DFT results

When SnNiCuAg (space group Ama2) is calculated with GGA-PBEsol, the frequency of the lowest Γ-point optical mode (negative values denote imaginary frequencies) is 61.58 cm⁻¹.
When ZrMgLiNaSe$_4$ (space group P2/m) is calculated with TM, the conduction-band effective mass is 0.43 m_0.